Calculated properties

orthorhombic Zr6O2N (010) in Pnnm, Zr-terminated, with 2 Zr beneath by r²SCAN -> Δz of surface Zr (positive away from the slab center) -0.18 Å